DFT results

[DFT (PBEsol)] Sn2GeSeS2 (#8) (remark: doubtful: the cell and its end members may not have kept one structure): E_mix (ref. Sn2GeSe3 and Sn2GeS3, both P3m1) = 4.044 meV atom⁻¹